First-principles data

trigonal SnSi₃ (P3̄m1, no. 164) by PBEsol => wavenumber of the lowest-lying optical phonon at the Brillouin zone centre (negative if imaginary) 46.51 cm-1
orthorhombic Na₃AlP₂ (Ibam, no. 72) by HSEsol => computed electronic band gap 2.13 eV
orthorhombic AlVO₄ (Cmcm, no. 63) by LDA (remark: doubtful: it includes the strain energy of another functional's geometry) => ΔE_f -2.95 eV atom⁻¹
orthorhombic Cs₂Rb₂AuBr₃ (Cmmm, no. 65) by r²SCAN+D4 => highest phonon frequency at q = 0 for the cell used in the calculation 92.99 cm-1, mixing energy relative to Cs₄AuBr₃ and Rb₄AuBr₃ in the Cmmm structure 9.579 meV atom⁻¹
cubic PdCu₄Sn (F4̄3m, no. 216) by PET-OMAD-S (machine-learned potential) (remark: without LO-TO splitting) => highest Γ-point phonon frequency 337 cm-1
rock-salt CaO by PBEsol => highest phonon frequency at q = 0 for the cell used in the calculation 386.4 cm-1
monoclinic KLiCdS₂ (P2/c, no. 13) by PBEsol => average volume per atom 25.4 A^3/atom
tetragonal ScPt₅P (P4/mmm, no. 123) by HSE06 => ΔE_f -1.04 eV atom⁻¹